Q: What does r2SCAN+rVV10 with HSE06 band edges give for Fm-3m LaTe(100) on P42/mnm MgF2(100) (remark: this method failed a lab check: a barrier's change between two metals on one substrate)?
A: The Ec − EF at the interface is 1.21 eV and the EF − Ev at the interface is 8.42 eV.

Task: estimate the r2SCAN with HSE06 band edges result for a ScGe/Ge(110) Schottky contact.
Answer: Ec − EF at the interface 0.597 eV and EF − Ev at the interface 0.0553 eV

Q: What does r2SCAN+rVV10 with HSE06 band edges give for P-6m2 ZrTe(11-20) on P42/mnm MgF2(110) (remark: this method failed a lab check: a barrier's change between two metals on one substrate)?
A: The Ec − EF at the interface is 1.75 eV and the EF − Ev at the interface is 7.88 eV.

Q: What does r2SCAN+rVV10 with HSE06 band edges give for a Cu3Au(111)/fluorite-structured PbF2(111) stack?
A: The Ec − EF at the interface is 2.21 eV.